Formula	Space group	Functional	Result
HoFeC2	Amm2	DFT-r2SCAN	average Bader volume of Ho 14.2 Å^3; average Bader volume of Fe 12.1 Å^3; average Bader volume of C 11.0 Å^3
Ca2AgAu	Amm2	DFT-r2SCAN	average Bader volume of Ca 15.4 Å^3; average Bader volume of Ag 34.8 Å^3; average Bader volume of Au 38.0 Å^3